Simulation summary

Pt/Rh/Pd(111) at −2% strain
functional: VASP (RPBE)
center of the d band: -2.28 eV
minimum exchange energy with the second layer: 0.19 eV
OH scaling-relation residual: 0.16 eV
ORR overpotential η_ORR: 0.556 V
HER overpotential: 0.11 V

bimetallic Pt-on-Ir(111) system at an imposed strain ε = +2%
functional: our DFT code (PBE)
center of the d band: -2.58 eV
minimum exchange energy with the second layer: 0.51 eV
OH scaling-relation residual: 0.11 eV
ORR overpotential η_ORR: 0.711 V

Pt overlayer on Ru(0001)
functional: VASP (RPBE)
center of the d band: -2.45 eV
minimum exchange energy with the second layer: 0.61 eV
OH scaling-relation residual: 0.03 eV
ORR overpotential η_ORR: 0.597 V
HER overpotential: 0.00 V

Au(111) facet
functional: RPBE
center of the d band: -3.38 eV
minimum exchange energy with the second layer: 0.00 eV
OH scaling-relation residual: 0.10 eV